First-principles data

Q: What does HSE06+SOC give for holes in Ag2CuPTe4 (I-4)?
A: The peak relaxation-time-normalized power factor at 300 K with S at least 100 μV K⁻¹ in absolute value is 3.9 ×10¹⁰ W/(m K² s), the peak relaxation-time-normalized power factor at 600 K with S at least 100 μV K⁻¹ in absolute value is 17 ×10¹⁰ W/(m K² s) and the peak relaxation-time-normalized power factor at 900 K with S at least 100 μV K⁻¹ in absolute value is 38 ×10¹⁰ W/(m K² s).

Task: estimate the r2SCAN+SOC result for holes in Ag2CuAsS4 (I-4) (remark: The undoped crystal's own electrons and holes change the coefficient by 10 μV/K or more up to 10¹⁸ per cm³ at 600 K and up to 10¹⁹ at 900 K, and the second set's often at heavier doping and lower temperature too. Those values, of which some even have their sign reversed, hang on the gap, and on giving electrons and holes the same relaxation time. r2SCAN usually makes a gap too narrow. HSE06 gives these bands a gap of 1.34 eV).
Answer: maximum power factor per unit relaxation time (PF/τ) at 300 K 25 ×10¹⁰ W/(m K² s), maximum power factor per unit relaxation time (PF/τ) at 600 K 55 ×10¹⁰ W/(m K² s) and maximum power factor per unit relaxation time (PF/τ) at 900 K 67 ×10¹⁰ W/(m K² s)